Compound	Space group	System	Method	Remark	Lowest plasmon excitation energy (polarization-averaged or polarized along the best-conducting direction) [eV]
YAg₃In₂ intermetallic	P3̄m1, #164	-	r2SCAN, for the best-conducting or the mean polarisation	-	11.23
AgCuZnGaSe₄	I4̄, #82	-	r2SCAN+rVV10, for the best-conducting or the mean polarisation	-	1.50
Sc5Zr2TiN8	R-3m	-	r2SCAN, for the best-conducting or the mean polarisation	-	1.97
Ac₄AsS₃	R3̄m, #166	-	r2SCAN, for the best-conducting or the mean polarisation	-	2.06
RhPtAl₂ intermetallic	Fm3̄m, #225	wavelength: 633, thickness: 10	PBEsol, for the best-conducting or the mean polarisation	above a zero of ε1 at 2.20 eV that is too damped to count	18.95
Cs₂RbO (cesium rubidium oxide)	P3̄m1, #164	-	r2SCAN, for the best-conducting or the mean polarisation	above a zero of ε1 at 1.22 eV that is too damped to count	2.15
CsCl-type NiIn	-	-	r2SCAN, for the best-conducting or the mean polarisation	above a zero of ε1 at 1.66 eV that is too damped to count	12.29
LaCI	C2/m, #12	-	r2SCAN, for the best-conducting or the mean polarisation	-	2.05
Cs₂LiCu₅Se₆ (cesium lithium copper selenide)	P4₂/nnm, #134	-	r2SCAN, for the best-conducting or the mean polarisation	-	1.95
Sr₇LaBi₆Br₂ (strontium lanthanum bismuth bromide)	Cm, #8	-	r2SCAN+rVV10, for the best-conducting or the mean polarisation	above a zero of ε1 at 1.11 eV that is too damped to count	11.25
Ir3Te8	P2/m	-	r2SCAN, for the best-conducting or the mean polarisation	above a zero of ε1 at 0.85 eV that is too damped to count	18.68
Hg₂TeF₅	Cm, #8	wavelength: 633, thickness: 10	r2SCAN, for the best-conducting or the mean polarisation	-	1.80
ordered ScTe₀.₅S₀.₅	P6₃/mmc, #194	-	r2SCAN, for the best-conducting or the mean polarisation	above a zero of ε1 at 2.37 eV that is too damped to count	18.18
MgSc3Ti9N14	R3	-	r2SCAN, for the best-conducting or the mean polarisation	-	1.63
LaSnS (lanthanum tin sulfide)	P4/nmm, #129	-	r2SCAN+rVV10, for the best-conducting or the mean polarisation	above a zero of ε1 at 2.14 eV that is too damped to count	13.71
Li₃NiS₈ (lithium nickel sulfide)	R3̄, #148	-	r2SCAN, for the best-conducting or the mean polarisation	above a zero of ε1 at 1.11 eV that is too damped to count	20.74